First-principles data

* α-cristobalite SiO2(101) surface with 4.9 single silanol groups/nm², reaction O-H* + AlMe2(OiPr) → O-AlMe2* + iPrOH (first ligand exchange), 1.63 nm² cell: HSE06-D3(BJ)//r2SCAN+rVV10 (remark: r2SCAN+rVV10 missed its lab check on barriers) barrier height ΔE‡ referenced to the adsorbed reactant state 0.26 eV, energy of the transition state with respect to the infinitely separated reactants -1.35 eV, transition-state energy relative to the adsorbed products 0.82 eV, overall energy barrier including desorption (largest rise from any state to a subsequent one) 1.31 eV
* a-Al2O3 (7.2 OH/nm²), reaction HfCp(OMe)3 → Hf(C5H5)(OMe)2* + OMe* (HfCp(OMe)3 = (cyclopentadienyl)trimethoxohafnium), 1.11 nm² cell: optB88-vdW//r2SCAN+rVV10 (remark: r2SCAN+rVV10 missed its lab check on barriers; a lower path may exist; crowded by its periodic images; one patch of a glass that a learned potential made; the slab has a lower form) transition-state energy relative to the adsorbed state 0.60 eV, apparent activation energy relative to the separated reactants -1.37 eV
* Si(001)-(2×1):H with non-rebonded SB steps, reaction H* + H* → H2(g) (recombinative desorption) at two neighbouring atoms of a step's edge (Si-H and Ge-H), 4.73 nm² cell: HSE06-D3(BJ)//r2SCAN+rVV10 with a ωB97M-V cluster correction (remark: r2SCAN+rVV10 missed its lab check on barriers; a spin crossing wasn't calculated; a state with two lone dangling bonds may have a lower, spin-polarized form) activation barrier 2.49 eV, barrier for the back reaction of the adsorbed products 0.21 eV
* Si(100)-(2×1):H with one H per dimer atom, reaction RuCpEt(CO)2 → Ru(C5H5)Et(CO)* + CO (RuCpEt(CO)2 = dicarbonyl(cyclopentadienyl)(ethyl)ruthenium), 1.18 nm² cell: HSE06-D3(BJ)//r2SCAN+rVV10 (remark: r2SCAN+rVV10 missed its lab check on barriers; a lower path may exist) transition-state energy relative to the adsorbed state 2.40 eV, apparent activation energy relative to the separated reactants 1.77 eV
* molybdenum (110) surface with an ordered (2×1) oxygen adlayer in three-fold hollows at half-monolayer coverage, reaction Hf(NMe2)4 → C8H23HfN4* + H* (by C-H scission, on the surface's metal atoms; Hf(NMe2)4 = tetrakis(dimethylamido)hafnium), 1.12 nm² cell: optB88-vdW//r2SCAN+rVV10 (remark: r2SCAN+rVV10 missed its lab check on barriers; a lower path may exist; crowded by its periodic images; other bonds change too; the adsorbed molecule has a nearly broken bond) transition-state energy relative to the adsorbed state 0.82 eV
* (111) surface of germanium with every outermost atom terminated by a single chlorine atom, etch step (*Ge)3GeCl + NH3(g) → (*Ge)3Ge(NH2) + HCl(g) (NH3 replacing Cl), 1.25 nm² cell: HSE06-D3(BJ)//r2SCAN+rVV10 with a ωB97M-V cluster correction (remark: r2SCAN+rVV10 missed its lab check on barriers; other bonds change too) ΔE‡ relative to the adsorbed reactants 0.85 eV, E_TS (relative to separated reactants) 0.73 eV, E_a,rev (from an intermediate) 0.47 eV, overall energy barrier (largest increase from any state to a subsequent one, including desorption) 0.85 eV
* hydroxylated monoclinic HfO2(-111), with 2.3 terminal OH and 2.3 bridging OH per nm², reaction HfCl4 → HfCl3* + Cl*, 1.31 nm² cell: r2SCAN+rVV10 (remark: this method missed its lab check on barriers; a higher saddle may lie on the way; other bonds change too) transition-state energy relative to the adsorbed state 0.35 eV, apparent activation energy relative to the separated reactants -2.69 eV
* clean (-111)-oriented slab of monoclinic ZrO2, etch step CCl4(g) → CCl3 (near the surface, with no covalent bond to it) + Cl (on 1 Zr), where the CCl3 is held as a cation (CCl4 breaking its C-Cl bond), 1.33 nm² cell: rev-vdW-DF2//r2SCAN+rVV10 (remark: not checked against measurements) intrinsic barrier from the adsorbed state 1.01 eV, E_TS relative to the separated reactants 0.35 eV, E_b,rev 0.10 eV, max_(i<j) (E_j − E_i) along the reaction path 1.01 eV